First-principles data

[GW (G₀W₀@r²SCAN)] lithium iodate in Pmn2₁: theoretical lowest direct bandgap = 4.768 eV, median photon energy hν for optical transitions = 8.673 eV
[rSCAN] Rb₂PtC₂ in P3̄m1: theoretical lowest direct bandgap = 1.258 eV
[GW (G₀W₀@r²SCAN)] Cs₂AgCl in P4/mmm: theoretical lowest direct bandgap = 2.856 eV
[HSE06] Mg₂ZnO₃ in Cc: theoretical lowest direct bandgap = 4.160 eV